compound & symmetry & case & measured & functional & result \\
\hline
Al2ScGaO6 & R3 & - & - & PBEsol & a 4.979 Å; lattice parameter c 13.24 Å \\
WTa & P2/m & niobium-for-tantalum substitution (NbTa) (next to 2 Ta and 6 W), 1 in every 16 substituted & - & r2SCAN & a 2.810 Å; length of lattice vector b 4.571 Å; lattice parameter c 10.51 Å; avg. dopant–NN distance (8 neighbors) 2.782 Å; change in cell volume per atom -0.014 % \\
NbTi3N4 & R-3m & - & - & LDA & a 2.975 Å; lattice parameter c 29.49 Å \\
ZrHf3N4 & P4/mmm & - & - & r2SCAN & a 3.201 Å; lattice parameter c 9.075 Å \\
potassium chloride & Immm & sulfur-for-chlorine substitution (SCl), -1% biaxial strain in the (110) plane, 1/16 doping & - & PBEsol & a 4.371 Å; length of lattice vector b 4.481 Å; lattice parameter c 6.181 Å; avg. dopant–NN distance (6 neighbors) 3.160 Å; change in cell volume per atom 0.695 % \\
rhodium ditelluride & C2/m & - & RhTe2 (pyrite, Pa-3): density 8.84 g/cm³ (polycrystal) & PBE+D3(BJ) & a 6.779 Å; length of lattice vector b 3.911 Å; lattice parameter c 5.261 Å; crystal density 8.525 g/cm^3; mean NN distance 2.646 Å; avg. distance from Rh to its 6 NNs 2.646 Å \\
BiNaH6 & R-3 & with -1.5% equibiaxial strain applied parallel to (0001) & - & PBE & a 5.008 Å; lattice parameter c 14.85 Å \\
dolomite (MgCaC2O6) & - & - & a = 4.84, c = 15.96 Å (dolomite) & PBEsol & a 4.818 Å; lattice parameter c 15.85 Å \\
TiHf5N6 & P-3m1 & carbon-for-nitrogen substitution (CN) (site 2 of 3), C doping level: 16.7% & - & PBE & a 3.196 Å; lattice parameter c 15.58 Å; avg. dopant–NN distance (6 neighbors) 2.218 Å; change in cell volume per atom 1.229 % \\
WSiC2 & R3m & - & - & PBEsol & a 3.089 Å; lattice parameter c 16.74 Å; crystal density 8.494 g/cm^3; mean NN distance 1.928 Å; shortest nearest-neighbor distance 1.869 Å \\
AlGaN2 & P3m1 & carbon-for-nitrogen substitution (CN) (site 6 of 6), 1 in every 24 substituted & - & r2SCAN & a 3.136 Å; lattice parameter c 15.45 Å; avg. dopant–NN distance (4 neighbors) 1.951 Å; change in cell volume per atom 0.540 % \\
GeSb2Se2Te2 & - & iodine-for-tellurium substitution (ITe) (3-fold site) in a sheet, 1 in every 8 substituted & - & PBE & a 4.200 Å; z_max − z_min of the atomic positions 10.64 Å; avg. dopant–NN distance (3 neighbors) 3.012 Å; relative variation of the area per atom 2.771 % \\
mercury sulfide & P6_3mc & bismuth-for-sulfur substitution (BiS) (site 1 of 2), +0.75% biaxial strain in the (0001) plane, 1/16 doping & - & PBEsol & a 4.196 Å; lattice parameter c 13.79 Å; avg. dopant–NN distance (4 neighbors) 2.782 Å; change in cell volume per atom 2.089 % \\
AlGa2P2Sb & P3m1 & germanium-for-phosphorus substitution (GeP) (next to 1 Al and 3 Ga), 1 in every 8 substituted & - & PBEsol & a 3.996 Å; lattice parameter c 9.980 Å; avg. dopant–NN distance (4 neighbors) 2.413 Å; change in cell volume per atom 0.522 % \\
Co3Ti3Ge2Si & P3 & gallium-for-germanium substitution (GaGe) (next to 6 Co and 3 Ti), 1 in every 6 substituted & - & r2SCAN & a 6.046 Å; lattice parameter c 3.768 Å; avg. dopant–NN distance (9 neighbors) 2.493 Å; change in cell volume per atom 0.146 % \\
Al2SeS & P-6m2 & - & - & PBE+D3(BJ) & a 3.639 Å; lattice parameter c 16.07 Å \\
VNbTa2C2 & P3m1 & titanium-for-vanadium substitution (Ti_{V}) (site 1 of 2), Ti doping level: 25% & - & PBE & a 3.088 Å; lattice parameter c 19.51 Å; avg. dopant–NN distance (3 neighbors) 2.152 Å; change in cell volume per atom 0.936 % \\
molybdenum sulfide selenide & C2/m & - & - & PBE+D3(BJ) & a 25.47 Å; length of lattice vector b 3.211 Å; lattice parameter c 5.549 Å; crystal density 6.181 g/cm^3; mean NN distance 2.439 Å; conventional unit-cell parameter β 101.4 ° \\
WMoS3Se & P3m1 & - & - & r2SCAN+D3(BJ) & a 3.198 Å; lattice parameter c 12.55 Å \\
Ge3Si3N8 & Imm2 & oxygen-for-nitrogen substitution (ON) (site 4 of 4), 1 in every 16 substituted & - & r2SCAN & a 5.646 Å; length of lattice vector b 5.684 Å; lattice parameter c 8.011 Å; avg. dopant–NN distance (4 neighbors) 2.021 Å; change in cell volume per atom 1.181 % \\
zinc blende indium nitride & - & - & a = 4.974 Å (zincblende) & PBEsol & a 4.980 Å \\
Ag2Pt3 & C2/m & cadmium-for-silver substitution (CdAg), Cd doping level: 8.33% & - & r2SCAN & a 8.775 Å; length of lattice vector b 4.008 Å; lattice parameter c 6.245 Å; avg. dopant–NN distance (12 neighbors) 2.848 Å; change in cell volume per atom 0.376 % \\
InB2P2As & I-4m2 & carbon-for-phosphorus substitution (CP), 1 in every 10 substituted & - & PBEsol & a 3.432 Å; lattice parameter c 15.87 Å; avg. dopant–NN distance (2 neighbors) 1.636 Å; change in cell volume per atom -3.470 % \\
Ga2InPAs2 & Cm & silicon-for-phosphorus substitution (SiP), 1 in every 5 substituted & - & r2SCAN & a 7.033 Å; length of lattice vector b 12.20 Å; lattice parameter c 4.057 Å; avg. dopant–NN distance (4 neighbors) 2.454 Å; change in cell volume per atom 0.530 % \\